Calculated properties

| Crystal | Space group | Functional | Real part of the relative permittivity at 633 nm | Imaginary dielectric function ε2(633 nm) |
|---|---|---|---|---|
| CuNi4 | Immm | r2SCAN meta-GGA | -13 | 20 |
| Al3Ta3B | Fd-3m | r2SCAN meta-GGA | 5.7 | 24 |
| AlPtSc2 | Pmm2 | r2SCAN meta-GGA | 1.9 | 17 |
| CuGeSe3 | P21/m | r2SCAN+rVV10 | 6.1 | 7.6 |